DFT results

## ZB GaAs, Pt interstitial (Pt_i), neutral charge state
PBEsol (partly with r2SCAN force constants) + T-matrix and Boltzmann transport results
remark: the same calculation in r2SCAN missed its lab check; rough, as an atom is too loosely held to be harmonic
κ_lat(300 K) at a defect concentration of 1×10¹⁷ cm⁻³: 35.8 W m⁻¹ K⁻¹
κL at 300 K with 1 × 10¹⁸ defects/cm³: 34.7 W m⁻¹ K⁻¹
κph (T = 300 K, n_def = 1 × 10¹⁹ cm⁻³): 28.6 W m⁻¹ K⁻¹
κL at 300 K with 1 × 10²⁰ defects/cm³: 14.3 W m⁻¹ K⁻¹
lattice thermal conductivity κL (300 K, 1e21 defects/cm³): 4.40 W m⁻¹ K⁻¹

## monoclinic HfO2, substitutional Cr impurity at the Hf site (CrHf), charge state -1, 3 unpaired electrons, without free-carrier scattering, Nd = 1e20 cm⁻³, lattice axes ordered a < b < c
PBEsol (partly with r2SCAN force constants) + T-matrix and Boltzmann transport results
remark: the same calculation in r2SCAN missed its lab check on dopants that give free carriers; the defect's scattering is probably a little low; leaves out scattering by the defect's spin or reorientation; the host's anharmonic force constants fit less well than usual
lattice contribution to the thermal conductivity parallel to a at 300 K: 11.8 W m⁻¹ K⁻¹
b-axis lattice thermal conductivity κ_lat at 300 K: 13.5 W m⁻¹ K⁻¹
lattice thermal conductivity κL along c* at 300 K: 10.2 W m⁻¹ K⁻¹

## alpha-Ga2O3 (R-3c), interstitial Al, charge +3, no free-carrier scattering, 1e20 defects/cm³
PBEsol (partly with r2SCAN force constants) + T-matrix and Boltzmann transport results
remark: the same calculation in r2SCAN missed its lab check on dopants that give free carriers; the defect's scattering is probably a little low
κ_lat perpendicular to c at 300 K: 11.1 W m⁻¹ K⁻¹
κL ∥ c at 300 K: 11.8 W m⁻¹ K⁻¹

## 4H-SiC (P63mc), Cd on Si's site, 4H polytype, hexagonal (h) Si site, charge +1, 3 unpaired electrons, no free-carrier scattering, 1e20 defects/cm³, averaged over directions
r2SCAN + T-matrix and Boltzmann transport results
remark: this method missed its lab check on dopants that give free carriers; leaves out scattering by the defect's spin or reorientation
κL (300 K, defect mass perturbation only): 174 W m⁻¹ K⁻¹

## β-Si3N4 (P63/m), B on Si's site, neutral, 1 unpaired electron, 1e20 defects/cm³, averaged over directions
r2SCAN + T-matrix and Boltzmann transport results
remark: this method missed its lab check; leaves out scattering by the defect's spin or reorientation; this method makes the pure crystal's conductivity far too high
κL (300 K, defect mass perturbation only): 182 W m⁻¹ K⁻¹
lattice thermal conductivity at 300 K with defect scattering from force-constant changes only: 145 W m⁻¹ K⁻¹

## w-AlN, substitutional Ta impurity at the Al site (TaAl), 1×10²⁰ defects per cm³ in the +1 charge state, 1 unpaired spin each, without phonon-carrier scattering, isotropic average
HSE06 (partly with r2SCAN force constants) + T-matrix and Boltzmann transport results
remark: the same calculation in r2SCAN missed its lab check on dopants that give free carriers; the defect's scattering is probably a little low; leaves out scattering by the defect's spin or reorientation; from a small supercell, whose images affect the defect strongly; the force constants are rough
lattice thermal conductivity at 300 K with defect scattering from force-constant changes only: 157 W m⁻¹ K⁻¹